DFT results

RPBE gives Co diffusion along the coincident-site Cu(111)/TaN(0001) heterointerface (N-terminated, WC-type TaN) (coincidence-site match of 4:3 surface cells, θ = 30°, TaN strain -0.6%, -0.6%) (remark: the same calculation in r2SCAN missed its lab check; an idealized interface) an energy of the substitutional Co above the most stable state of Co there of 0.00 eV and an energy of the pair of substitutional Co and a vacancy on Cu sites above the most stable state of Co there of 0.25 eV.